Computed values

HISS + one-dimensional multiphonon theory with HSE06 coupling gives Ge_Si-Mg_Si in 4H-SiC (P63mc) (hk configuration on Si sites, total magnetic moment 2 μ_B for q = 0 and 1 μ_B for q = -1) (remark: the pair isn't bound at some charges; from an extrapolated curve; such values missed their lab check badly, and real capture can be far faster) a direct multiphonon-emission cross section for valence-band hole capture at 300 K, q = -1 of 1.2e-14 cm².